When Vac_Mg–Vac_O in B1 magnesium monoxide (charge +1, spin 1/2, about C4v symmetry, nucleus: Mg with 6 O at 2.06 to 2.15 Å, 2.15 Å from the atom with the most spin, mean of 4 alike) is calculated with PBEsol on HSE06 geometries (remark: the isotropic part lacks core polarization), the A_iso(²⁵Mg) is 1.88 MHz and the anisotropic ²⁵Mg hyperfine coupling constant b (A∥ = a + 2b) is -0.12 MHz.
When As on Si's site next to Mg on Si's site in α-quartz SiO2 [P3221] (charge 0, spin 1/2, about C1 symmetry, nucleus: Mg with 4 O at 1.81 to 1.92 Å, part of the defect, 1.9 Å from the atom with the most spin) is calculated with HSE06 (remark: HSE06, which gave the structure, may spread the hole too far; the isotropic part lacks core polarization), the A_iso(²⁵Mg) is 4.59 MHz and the anisotropic ²⁵Mg hyperfine coupling constant b (A∥ = a + 2b) is 0.16 MHz.